Computed values

crystal	symmetry	experimental value	functional	E_f [eV per atom]
RbMnCl4	R-3	-	HSE06 hybrid DFT	-1.54
KFe3F7	R-3	-	r2SCAN+U+rVV10	-2.56
Cs3CuO3	C2/m	-	r2SCAN meta-GGA	-1.12
ZnF2	P-3m1	ZnF2 (P42/mnm): formation enthalpy -764.4 kJ/mol (298 K, fluorine bomb calorimetry)	r2SCAN+U+rVV10	-2.50
Rb2CuAuBr6	C2/m	-	HSE06 hybrid DFT	-0.99
Sr2MgMn2P2O2	I4/mmm	-	r2SCAN meta-GGA	-1.88
GdRhC6	P-62m	-	r2SCAN meta-GGA	-0.15
Gd2Ir3Pt	R-3m	-	r2SCAN meta-GGA	-0.89